## second transition state in the aqueous cleavage of the Si-O bond of Si-OH at a corner of the cage Si4O6, whose other corners bear H (a cluster model of SiO2) by HF2⁻, 3 further explicit waters, etchant at 1 mol/L, associative path; at this point: Si-F forms and 3 H transfers
ωB97M-V/SMD//B3LYP-D4 results
Si-O Wiberg bond order (bond to the leaving group): 0.62
intrinsic atomic orbital charge on the central Si: 1.86 e
intrinsic atomic orbital charge on the leaving O: -0.87 e
Si-F Wiberg bond order (forming bond): 0.21

## α-Al2O3 (space group R-3c), C on O's site next to Cl on O's site, charge 0, spin 1/2, about C1 symmetry, nucleus: Al with 5 O at 1.78 to 2.03 Å and 1 Cl at 2.28 Å, 4.86 Å from the atom with the most spin
r2SCAN on HSE06 geometries results
remark: the isotropic part lacks core polarization
isotropic ²⁷Al hyperfine coupling a: 22.1 MHz
axial ²⁷Al hyperfine coupling b (A∥ = a + 2b): 2.22 MHz

## SiO₂ on InGaZnO₄ (both amorphous, model 2), O vacancy with added H (charge +1; 5.7 Å into the amorphous SiO2 from the interface; nearest its centre are H at 0.1 Å, Si at 1.6 Å and Si at 1.6 Å) in a stack
PBEsol on HSE06 geometries results
remark: atoms' shifts narrowly missed their lab check; one small model of the interface
initial-state O 1s binding-energy shift caused by the defect (one atom 3.8 Å from the defect's centre): 0.80 eV
initial-state Si 2p binding-energy shift caused by the defect (one atom 3.8 Å from the defect's centre): 0.86 eV
initial-state O 1s binding-energy shift caused by the defect (one atom 3.9 Å from the defect's centre): 0.68 eV
initial-state Si 2p binding-energy shift caused by the defect (one atom 3.9 Å from the defect's centre): 0.62 eV

## Mo substituting for Al at the coincidence interface of NiAl(110) with N-terminated wurtzite AlN(000-1), one solute atom per 0.93 nm², matched at 8:11 surface cells, rotated by 12.4°, AlN strained by 3.7% and -2.7%
r²SCAN results
remark: this method missed its lab check; an idealized interface, with no sites tried inside the AlN; the conductor would break within itself first
Rice-Wang change in the work of separation per solute atom (negative if embrittling) (solute on the NiAl fracture surface): -0.08 eV
change in the work of separation per area (solute on the NiAl fracture surface): -0.01 J/m²

## fluorinated bixbyite In2O3(111), with 10.1 F per nm², recoil ejection of F from the surface, outward normal impulse on the fluorine atom, bound to the surface via 2 indium neighbors and recessed 0.39 Å from the highest atom, 1.78 nm² simulation cell at 0 K
PBEsol on r2SCAN geometries results
remark: not checked against measurements
frozen-atom removal energy (to take neutral F far away with every atom frozen): 5.13 eV

## CoCp(CO)2 adsorbed on Si-terminated CoSi2(111) precovered with 2.0 (Cp) per nm², cell cross-section 1.49 nm^2
r2SCAN+rVV10//rev-vdW-DF2 results
remark: the same calculation in rev-vdW-DF2 missed its lab check on clean surfaces; the search may have missed a lower arrangement of the layer
adsorption energy (negative if bound): -1.33 eV
change in adsorption energy from the clean surface (positive if weaker): 0.29 eV

## hydroxylated m-HfO₂(1̄11) slab with 2.3 singly coordinated and 2.3 bridge-bonded OH groups per nm² of surface, Cl atom (in Cl3HMoO; bonded to Mo, and to Hf of the surface; one of 2 alike) of the adsorbed product of the step O-MoCl4* + H2O → O-MoCl3(OH)* + HCl (earlier: MoCl5 binds at O-H and loses Cl as HCl), adsorbed at a surface density of 0.76 × 10¹⁴ per cm²
HSE06 ΔSCF on r2SCAN+rVV10 geometries results
remark: not checked against measurements; the product may have lower forms
core-level Cl 2p3/2 binding-energy shift (relative to Cl bonded to H in gaseous HCl): -3.29 eV

## amorphous GeSe, reaction Ge-Ge + H2 → Ge-H + H-Ge of one molecule with one Ge-Ge bond, at one 2.65 Å bond picked for a low transition state, with the attacked Ge bonded to 2 Se and 2 Ge, and the leaving Ge to 2 Se and 2 Ge at angles of 92°, 114° and 116° to the bond
PBE0-D3(BJ) on r2SCAN+rVV10 geometries results
remark: the same calculation in r2SCAN+rVV10 missed its lab check on reaction energies; a learned potential made the glass
reaction energy (from the free gas and the empty glass, negative if favourable): 0.66 eV

## hexagonal BN, boron-site magnesium (Mg_B), at the measured lattice, charge 0, spin 1/2, about C1 symmetry, nucleus: B with 3 N at 1.42 to 1.45 Å, 1.42 Å from the atom with the most spin
r2SCAN on HSE06 geometries results
remark: in a test radical the isotropic part was over 25% off the all-electron value
isotropic ¹¹B hyperfine coupling a: -17.1 MHz
axial ¹¹B hyperfine coupling b (A∥ = a + 2b): 3.99 MHz

## clean (110)-oriented GaAs surface, N atom (bonded to 2 C and Hf, and to Ga of the surface) of intact adsorbed HfCp(NMe2)3, adsorbed at a surface density of 0.74 × 10¹⁴ per cm²
HSE06 ΔSCF on r2SCAN+rVV10 geometries results
remark: not checked against measurements
core-level N 1s binding-energy shift (relative to N bonded to 2 C and Hf in gaseous HfCp(NMe2)3, a mean over 3 such atoms): 0.64 eV

## MgO (space group Fm3̄m), zinc at an interstitial site (Znᵢ), defect conc. 1E20/cm³, charge 0
HSE06 (partly with r2SCAN force constants) + T-matrix and Boltzmann transport results
remark: the same calculation in r2SCAN missed its lab check
reduction of the lattice thermal conductivity at 300 K: 45 %
added thermal resistivity at 300 K: 15 m K/kW

## reaction ZrCp2Cl2* + H* → ZrCp2Cl* + HCl* on Si-terminated ZrSi2(021) (axes c < a < b)
harmonic transition-state theory on rev-vdW-DF2 results
remark: this method missed its lab check on barriers; a lower path, on which other bonds change too, may exist; the barrier may be far too high, as the path may not begin at the reactant's lowest pose
log10 of the forward rate constant in s⁻¹ (200 °C, per site at unit coverages): -6.7
log10 of the forward rate constant in s⁻¹ (300 °C, per site at unit coverages): -3.2
log10 of the forward rate constant in s⁻¹ (400 °C, per site at unit coverages): -0.8
log10 of the backward rate constant in s⁻¹ (300 °C, per site at unit coverages): 10.1